DFT results

formula, symmetry, system, method, calculated smallest direct gap [eV]
ordered Hf0.5Zr0.25Ti0.25O2, C2/m, +0.5% biaxial strain in the (001) plane, DD-r2SCANH, 4.591